DFT results

Fe₆AlGaSi₄ (space group P6/mmm) by HSE06 hybrid DFT → magnetic moment per atom 1.1 μB per atom
Hg₄Cd₃Se₂Te₅ (space group R3m) by Stillinger-Weber (force field) (remark: without LO-TO splitting) → ω_max(Γ) 236 cm⁻¹
cadmium metaniobate (space group C2/m), ε_biax = -2.4% in the (001) plane by DFT-LDA → V/N 13 A^3/atom
Nb₅Co (space group Cmmm) by DFT-LDA → average DOS within approximately ±0.2 eV of the Fermi level 0.975 states/eV per atom